## tetragonal Li4Ca2FeSiO8 [P-42m, #111]
r²SCAN+U results
theoretical density: 3.13 g/cc
energy above the lowest-energy combination of other phases: 52 meV per atom

## monoclinic Li3BaCaPN4 [P21, #4]
an optimally tuned hybrid (PBE-based, with a spin-orbit correction) results
calculated smallest vertical gap minus fundamental gap at the optimally tuned hybrid level: 0.01 eV

## NaBiS2 [R-3m]
r²SCAN+rVV10 results
magnetic moment per atom: 0.00 μB per atom

## FeSi-type RuGe
r²SCANh results
magnetic moment per atom: 0.00 μB per atom